{"compound": "ordered Mg0.5Zn0.5Te", "space_group": "Fdd2", "method": "HSE", "volume [Å³ per atom]": 31}